As2Sc3 (No. 166) was studied in r2SCAN+rVV10, where its formation enthalpy equals -1.02 eV atom⁻¹.
Within rSCAN, BaScZn2Ge2 (P-3m1) (remark: doubtful: it includes the strain energy of another functional's geometry) is found to have a formation enthalpy of -0.56 eV atom⁻¹.
Within MS-PBEl, CuPtS2 (No. 53) is found to have a formation enthalpy of -0.18 eV atom⁻¹.
Within MS1, As2HfNbSi2 (No. 99) is found to have a formation enthalpy of -0.61 eV atom⁻¹.
Within r2SCAN, BIn4PSb4 (No. 160) is found to have a formation enthalpy of 0.18 eV atom⁻¹.
Within PBEsol, Sr3CaBi6 (C2) is found to have a formation enthalpy of -0.71 eV atom⁻¹.
ordered Ge0.5Si0.5O2 (No. 65) was studied in rMS-RPBEl, where its formation enthalpy equals -1.96 eV atom⁻¹.
Ni4PdSr (No. 187) was studied in PET-OMat-S (machine-learned potential), where its formation enthalpy equals -0.08 eV atom⁻¹.
HfSnTe6Zr (No. 156) was studied in LDA, where its formation enthalpy equals -0.59 eV atom⁻¹.
Within HSE06, BiLuO6Sr2 (No. 225) is found to have a formation enthalpy of -2.43 eV atom⁻¹.
ordered GaP0.5As0.5 (No. 11) was studied in MS2 (remark: doubtful: it includes the strain energy of another functional's geometry), where its formation enthalpy equals -0.22 eV atom⁻¹.
Within r2SCAN, Pb3S4Sr (No. 166) is found to have a formation enthalpy of -1.13 eV atom⁻¹.
Within MACE-MPA-0 (machine-learned potential), SrTi2N3 (Immm) is found to have a formation enthalpy of -1.50 eV atom⁻¹.
O6PbRaS (No. 149) was studied in PBEsol, where its formation enthalpy equals -1.38 eV atom⁻¹.
Within r2SCAN+D3(BJ)-ATM, SrO4 (C2/c) is found to have a formation enthalpy of -1.13 eV atom⁻¹.
GeNiSi (No. 31) was studied in r2SCAN, where its formation enthalpy equals -0.10 eV atom⁻¹.